Computed values

Crystal, Functional, Remark, Static dielectric constant
amorphous Sn₂₃.₃Ga₅.₇In₄.₇Zn₂.₁O₆₄.₂, r2SCAN, a learned potential made the glass, 13.5
amorphous Ge22Se78, r2SCAN, a learned potential made the glass, 7.60
amorphous Hf70Si25La5 oxide, r2SCAN, a learned potential made the glass, 14.6
amorphous In₂₆.₇Zr₆.₂Ga₅.₈O₆₁.₂, r2SCAN, a learned potential made the glass, 18.3
amorphous Al₂₈.₆Hf₉.₅O₆₁.₉, r2SCAN, a learned potential made the glass, 10.6
amorphous Hf58La28Si8Ba6 oxynitride with 14% N, r2SCAN, a learned potential made the glass, 20.7
amorphous Hf₂₀.₂Al₉.₄Ti₅.₂O₆₅.₁, r2SCAN, a learned potential made the glass, 17.9
amorphous In₁₇Sn₁₀.₈Zr₈.₃O₆₃.₈, r2SCAN, a learned potential made the glass, 17.9
amorphous Al77La18Zr5 oxide, r2SCAN, a learned potential made the glass, 11.3
amorphous Al54Hf24Zr22 oxide, r2SCAN, a learned potential made the glass, 14.3
amorphous Ta62Al21Nb17 oxide, r2SCAN, a learned potential made the glass, 16.3
"amorphous Si–Mg–B–Al–O–N (24.1 at.% Si, 6.6 at.% Mg, 4.3 at.% B, 3.9 at.% Al, 48.8 at.% O and 12.2 at.% N)", r2SCAN, a learned potential made the glass, 5.91
amorphous Hf₂₀Zr₉.₃Si₄O₆₆.₇, r2SCAN, a learned potential made the glass, 18.6
amorphous Hf63Zr37 oxynitride with 30% N, r2SCAN, a learned potential made the glass, 23.1
amorphous Sn₂₂.₁Al₁₃.₅O₆₄.₄, r2SCAN, a learned potential made the glass, 12.8
"amorphous Hf–Si–Al–O–N (28.1 at.% Hf, 5.8 at.% Si, 4.6 at.% Al, 35 at.% O and 26.4 at.% N)", r2SCAN, a learned potential made the glass, 19.5
amorphous GeAsSbSe (atomic ratio Ge:As:Sb:Se = 18:8:12:62), r2SCAN, a learned potential made the glass, 12.0
amorphous Si65Al35 oxynitride with 48% N, r2SCAN, a learned potential made the glass, 7.48
amorphous Si56N39O5 at 2.488 g/cm³, r2SCAN, a learned potential made the glass, 10.5
amorphous Zr89Ta11 oxide, r2SCAN, a learned potential made the glass, 23.5
amorphous Hf45Ba22Ti20Zr13 oxide, r2SCAN, a learned potential made the glass, 19.8
amorphous Ta₁₈.₃Sc₁₄.₄O₆₇.₃, r2SCAN, a learned potential made the glass, 19.4
amorphous Ti73Ge21Hf6 oxide, r2SCAN, a learned potential made the glass, 21.4
amorphous Nb₁₄.₇Hf₁₄.₁Al₂.₅O₆₈.₇, r2SCAN, a learned potential made the glass, 19.9
amorphous Hf₂₈.₁Mg₅.₇La₁.₈O₆₄.₅, r2SCAN, a learned potential made the glass, 18.8
amorphous Si82Mg18 oxynitride with 15% N, r2SCAN, a learned potential made the glass, 5.47
amorphous Si54B46 oxide, r2SCAN, a learned potential made the glass, 3.60
"a-SiO2–BaO–B2O3 (43.9 mol% SiO2, 40.5 mol% BaO, 15.6 mol% B2O3)", r2SCAN, a learned potential made the glass, 8.94
"amorphous SiCN:H (41 at.% Si, 24 at.% C, 17 at.% N and 18 at.% H, 2.388 g/cm3)", r2SCAN, a learned potential made the glass, 8.32
amorphous Hf₁₂Zr₈.₆Nb₆.₆Al₆O₆₆.₈, r2SCAN, a learned potential made the glass, 20.6
amorphous Ti19La10Te71 oxide, r2SCAN, a learned potential made the glass, 23.7
amorphous GeAsSe (atomic ratio Ge:As:Se = 34:15:51), r2SCAN, a learned potential made the glass, 12.7